Simulation summary

PbLaZnNbO₆ (space group No. 146) by RS-DDH -> theoretical direct gap Eg,dir 4.683 eV
Y₆Pd₂LiAg₃ (space group No. 107) by MACE-MPA-0 (machine-learned potential) (remark: without LO-TO splitting) -> top zone-centre optical mode 280 cm-1